Computed values

When CdBeZn2S4 in P3m1 is calculated with DFT-PBEsol, the harmonic mean of the directional hole effective masses is 0.550 m₀, the G_VRH is 30.33 GPa, the Hill Young's modulus EH is 80.15 GPa, the C11 is 109.6 GPa and the C12 is 53.23 GPa.
We ran DFT (r2SCAN) on barium zirconium tin oxide (Ba2ZrSnO6) in Fm-3m (pressure: 4 GPa) and found that its lowest zone-center optical phonon frequency (negative if imaginary) is 72.19 cm-1, its orientation-averaged phonon thermal conductivity at 300 K is 9.463 W/mK and its κl,avg (300 K, no isotope scattering) is 9.606 W/mK.
We ran hybrid DFT (HSE06) on cesium lithium nitride (CsLi2N) in P1 and found that its calculated VBM–CBM gap is 1.4 eV.
When Rb2Cu2SSe in Amm2 is calculated with DFT-PBEsol (remark: without LO-TO splitting), the top zone-centre optical mode is 413 cm-1.
We ran MACE-MPA-0 (machine-learned potential) on Cd5Ag intermetallic in P4/mmm and found that its lowest zone-center optical phonon frequency (negative if imaginary) is 17.07 cm-1.
We ran DFT-PBEsol on strontium manganese tin oxide (Sr2MnSnO6) in I4/m ((001) in-plane biaxial strain of -1.2%) and found that its volume is 12 A^3/atom.
When ScZrTi2Bi2 in I4mm is calculated with DFT (LDA), the formation energy per atom is -0.5 eV/atom.
We ran hybrid DFT (HSE06) on ordered Si0.25Ge0.75 in R3m ((0001) in-plane biaxial strain of +1.5%) and found that its volume is 23 A^3/atom.
We ran MACE-MPA-0 (machine-learned potential) on TaOs2In intermetallic in Fm-3m and found that its longitudinal sound velocity vl (polycrystalline) is 4.770 km s⁻¹, its isotropic aggregate VS is 2.337 km s⁻¹ and its Debye temperature from elastic constants is 308.7 K.
When CsCl-type potassium hydride in Pm-3m ((001) in-plane biaxial strain of +1.2%) is calculated with PBE0 (remark: without LO-TO splitting), the top zone-centre optical mode is 374 cm-1.
When epsilon1-Cu3Ge in Pmmn (+3% biaxial strain in the (010) plane, other dimensions held) is calculated with DFT (r2SCAN) (remark: without LO-TO splitting), the top zone-centre optical mode is 201 cm-1.
We ran DFT-PBEsol on potassium niobium sulfide (KNbS3) in R-3 and found that its me* is 2.13 m₀.